| Crystal | Symmetry | Case | Theory | Remark | Result | expt. |
|---|---|---|---|---|---|---|
| TaNb4C5 | R-3m | neutral C vacancy (site 2 of 3), 40-atom cell, from the pure elements | BEEF-vdW | doubtful: it includes the strain energy of another functional's geometry | defect formation enthalpy ΔH_f 0.26 eV | - |
| ScIrGa2 | P21/m | (001) surface, 9.6 Å film | HSE06 hybrid DFT | doubtful: it includes the strain energy of another functional's geometry | specific surface energy 1.22 J/m² | - |
| chalcopyrite silver gallium telluride | - | Al_{Ag}, 1 in 8 | HSE06 hybrid DFT | - | calculated max. energy gap near E_F 0.786 eV; calculated gap between the highest occupied and lowest unoccupied levels 0.000 eV | undoped AgGaTe2 (chalcopyrite, I-42d): band gap = 1.32 eV (direct) |
| HgO8Sr4Zn3 | R-3m | - | DFT-LDA | doubtful: it includes the strain energy of another functional's geometry | formation energy referenced to the R-3m phases of SrZnO2 and SrHgO2 6.206 meV per atom | - |
| AgInPt6 | P4/mmm | - | TM | - | D(E) averaged from about 0.4 eV below to about 0.4 eV above E_F 0.816 states/eV per atom | - |
| α-RuP4 | P21/c | (010) surface, 11.6 Å film | DFT (PBEsol) | - | electron affinity χ 4.99 eV | - |
| Al8Mo2Nb | C2/m | (100) slab, 13.6 Å film | HSE06 hybrid DFT | - | work function φ 3.74 eV | - |
| Al2BaO9SnSr2 | P-3m1 | - | r2SCAN meta-GGA | - | volume 12.1 A^3/atom | - |